Calculated properties

| Compound | Space group | Case | Functional | Result |
|---|---|---|---|---|
| Ca5Ge3H | I4/mcm | neutral H self-interstitial (H_i), 36-atom cell, from the pure elements | SevenNet-0 (machine-learned potential) | defect formation energy -0.40 eV |
| GeSi2Sn | P-3m1 | P-for-Ge substitution (P_Ge), 1 in 8 | HSE06 | computed gap between filled and empty levels 0.000 eV |
| CdSnSiO5 | C2/c | Al substituting for Si, 1 in 4 | BLYP | net spin moment of the cell 1 μB; largest spin moment on one atom 0.201 μB |
| NNb3 | Pnma | (100) face, 8.2 Å film | HSE06 | density of states within about 0.2 eV of the Fermi level 0.363 states/eV per atom |
| Mo2Nb2V3 | R-3m | - | SOGGA | computed band gap 0.00 eV |
| GaNSc2Zr | P4/mmm | neutral N self-interstitial (N_i), 40-atom cell, from the pure elements | PBEsol | defect formation energy -1.81 eV |
| Cd3Mg2Se5TeZn | Cm | - | HSE06 | mean distance from Zn to its 4 nearest neighbours 2.510 Å; mean distance from Mg to its 4 nearest neighbours 2.649 Å |
| Mo2ReS8V | Cm | Sb-for-S substitution (Sb_S) (site 6 of 8), 1 in 16 | HSE06+D3(BJ) | density of states within about 0.4 eV of the Fermi level 0.124 states/eV per atom |
| TaNbSi2P2 | P4mm | - | rVV10 | computed band gap 0.00 eV |
| CaC2-type C2Y | - | - | HSE06 | density of states within about 0.4 eV of the Fermi level 0.210 states/eV per atom |
| BiCa2Sb | R3m | neutral Bi self-interstitial (Bi_i), 32-atom cell | vdW-DF3-opt2 | density of states within about 0.4 eV of the Fermi level 0.311 states/eV per atom |
| NbTaV5 | P-1 | - | PET-OMat-S (machine-learned potential) | energy of formation 0.05 eV/atom |